{"compound": "C9H15NO3", "space_group": "P2_1, monoclinic", "method": "r2SCAN+rVV10", "CBM effective mass [m0]": 19.00}